Computed values

crystal  space group  theory  remark  mixing energy relative to SrZnCl<sub>4</sub> and CaZnCl<sub>4</sub> in the I41/a structure [meV/atom]
CaCl<sub>8</sub>SrZn<sub>2</sub>  I-4, No. 82  r2SCAN meta-GGA  doubtful: it includes the strain energy of another functional's geometry  2.809